Q: What does r²SCAN give for SrTaNO2 (Pmc21) (+2% uniaxial strain along [010])?
A: The effective mass of electrons is 0.78 mₑ.